DFT results

CoTaScSi₂ [C2/m], biaxially strained by -1% in the (010) plane by r²SCAN → density of states within about 0.2 eV of the Fermi level 0.584 states/eV per atom, energy relative to the unstrained cell 3.021 meV/atom, mean in-plane stress, positive in tension -3.307 GPa